r2SCAN molecular dynamics run on Si(100)-(2×1), with one Cl on each dimer atom, one impact of a neutral 25 eV F atom, incident along the normal, aimed at a point 0.1 Å from the highest Si atom, on a line that passes 0.75 Å from Cl 1.9 Å above the top and 0.10 Å from Si at the top, slab at 0 K, depths below the host's highest atom, negative above it (remark: one trajectory, not a mean) finished: r(projectile–nearest atom) at t = 0.6 fs = 3.21 Å, r(projectile–nearest atom) at t = 4.5 fs = 2.60 Å, r(projectile–nearest atom) at t = 8.4 fs = 2.00 Å, r(projectile–nearest atom) at t = 12.4 fs = 1.45 Å, r(projectile–nearest atom) at t = 16.3 fs = 1.18 Å, r(projectile–nearest atom) at t = 17.1 fs = 1.20 Å